Calculated properties

a mean-field microkinetic model on r2SCAN+rVV10//rev-vdW-DF2 (worse than guessing on published processes) run on Rh growth on Rh(100) by thermal ALD with (1,3-cyclohexadiene)(ethylcyclopentadienyl)rhodium followed by O₃, doses: 10 Pa for 2 s then 100 Pa for 10 s, with 5 s purges, chd: 1,3-cyclohexadiene (remark: this model missed its lab check; the model has no sink for the precursor's carbon, so any that stays limits growth; saturation is unsure, as dense layers rebuild the surface; no growth of Rh, with solid RhO2 favoured; that may be false, as this functional puts deposition too far uphill) finished: net Rh growth per cycle at 100 °C = 0.00 atoms/nm²
RPBE on rescaled rev-vdW-DF2 geometries run on inward hopping of B at the Si termination of NiSi₂(111), 2.0 B atoms/nm², from its most stable site on the surface to that up to 2.58 Å deep (remark: not checked against measurements; a lower route may have been missed; the saddle leads to a state with a displaced host atom) finished: energy barrier for the entire pathway, neglecting zero-point vibrational energy = 0.72 eV